Simulation summary

| crystal | space group | theory | remark | bulk modulus [GPa] |
|---|---|---|---|---|
| tetragonal ZrGd3O | P-4m2 | hybrid DFT (HSE06) | - | 64 |
| Hf2SnS6 | C2/m | rVV10 | - | 37 |
| orthorhombic Ag4HfMg | Cmmm | SevenNet-l3i5 (machine-learned potential) | - | 90 |
| tetragonal ordered Hf0.5Ti1.5P | I4mm | DFT (PBEsol) | - | 167 |
| monoclinic Te4SbAs3I4 | Cm | SevenNet-l3i5+D3(BJ) (machine-learned potential) | - | 20 |
| HfTeH2 | Pmn21 | MACE-MPA-0 (machine-learned potential) | - | 73 |
| Fe2AlGe | P4/mmm | DFT (PBEsol) | - | 213 |
| cubic RuZrLiSb | F-43m | PET-OMAD-S (machine-learned potential) | - | 136 |
| orthorhombic InKH2 | Cmcm | MACE-MPA-0 (machine-learned potential) | - | 17 |
| monoclinic ScYLi2S4 | P2/m | DFT (PBEsol) | - | 56 |
| monoclinic AlGa2ScO6 | C2/m | MACE-MPA-0+D3(BJ) (machine-learned potential) | doubtful: the cell is unstable against strain in DFT | 182 |
| trigonal TiSi3C4 | P3m1 | GAM | - | 194 |
| LiCdAs | P63mc | DFT (PBEsol) | - | 49 |
| tetragonal AuAsO4 | I-4 | MACE-MPA-0 (machine-learned potential) | - | 36 |
| tetragonal ordered Mg0.5Zn0.5SiP2 | I-4 | DFT (PBEsol) | - | 84 |
| triclinic ordered CuIn0.5Al0.5S0.5Se1.5 | P1 | MACE-MPA-0+D3(BJ) (machine-learned potential) | - | 68 |
| Y3Zn2Al | P4/mmm | hybrid DFT (HSE06) | - | 63 |
| orthorhombic InNb8 | Fmmm | DFT (PBEsol) | - | 175 |
| LaZr2Ir2 | I4/mmm | PET-MAD-S 1.6 (machine-learned potential) | - | 115 |
| rhombohedral TiZnY2O6 | R-3 | DFT (PBEsol) | - | 128 |
| AlNbO4 | F-43m | MACE-MPA-0 (machine-learned potential) | - | 81 |
| monoclinic ordered CdS0.75Te0.25 | Cm | N12 | - | 52 |
| tetragonal WCo2Si3 | P-4m2 | PET-OMat-S (machine-learned potential) | - | 199 |
| cubic InAg2Ta | F-43m | PET-OMAD-S (machine-learned potential) | - | 127 |
| monoclinic InBi2Te3SeCl | Cm | DFT (PBEsol) | - | 24 |
| SnGe2SiO8 | P-4 | MACE-MPA-0 (machine-learned potential) | - | 28 |
| tetragonal BaCa2PBi | P4mm | PET-MAD-S 1.6 (machine-learned potential) | - | 27 |
| hexagonal Mo3Ti3Ge2Si | P-62m | DFT (PBEsol) | - | 188 |
| MgLu2Zn | Fm-3m | HISS | - | 55 |
| NaTiFeBiO6 | R3 | DFT (PBEsol) | doubtful | 129 |
| YBiS2Se | P2/m | HSE06+D3(BJ) | - | 42 |
| orthorhombic PdAuNb | Cmme | DFT (PBEsol) | doubtful: it relaxed to a cell whose proportions differ from the given one's by over 8% | 195 |